Calculated properties

Task: estimate the WC result for a (100)-oriented surface of monoclinic MgPbS2 in C2/m (slab thickness = 22.5 Å).
Answer: electron affinity 3.1 eV

Q: What does WC give for a (110)-oriented surface of chalcopyrite GaAlAs2 (slab thickness = 14.0 Å)?
A: The electron affinity is 4.4 eV.

Q: What does DFT-PBEsol give for a (11-20)-oriented surface of rhombohedral Ba2AuO2Br in R-3m (slab thickness = 8.6 Å)?
A: The electron affinity is 1.4 eV.

Task: estimate the LAK result for a (110)-oriented surface of orthorhombic PbBiO2Cl in Cmcm (slab thickness = 20.4 Å).
Answer: electron affinity 2.7 eV

Task: estimate the DFT-HSE06 result for a (11-20)-oriented surface of rhombohedral In5N3As2 in R-3m (slab thickness = 3.5 Å) (remark: doubtful: this k-mesh is coarse for a metal).
Answer: electron affinity 4.3 eV

Q: What does HSE12s give for a (11-20)-oriented surface of trigonal InAl3N2As2 in P3m1 (slab thickness = 3.6 Å) (remark: doubtful: this k-mesh is coarse for a metal)?
A: The electron affinity is 3.2 eV.

Task: estimate the optB88-vdW result for a (001)-oriented surface of orthorhombic Sr3SeTe2 in Immm (slab thickness = 6.9 Å).
Answer: electron affinity 2.7 eV

Q: What does DFT-r2SCAN give for a (100)-oriented surface of orthorhombic YWN3 in Ama2 (slab thickness = 7.5 Å)?
A: The electron affinity is 2.3 eV.

Task: estimate the r2SCAN+rVV10+SOC result for the (001) surface of YAgSe2 in P212121 (6.8 Å film).
Answer: electron affinity 3.9 eV

Task: estimate the PBEsol+D3 result for a two-dimensional (2D) nanosheet of orthorhombic SrO4Cl2 in Ccce (1L nanosheet).
Answer: electron affinity 2.3 eV

Q: What does DFT-PBEsol give for a (110)-oriented surface of monoclinic SrIn2I4 in C2/m (slab thickness = 13.3 Å)?
A: The electron affinity is 2.7 eV.

Q: What does DFT (LDA) give for a (11-20)-oriented surface of rhombohedral Bi2Sb2Te3 in R-3m (slab thickness = 8.7 Å)?
A: The electron affinity is 4.4 eV.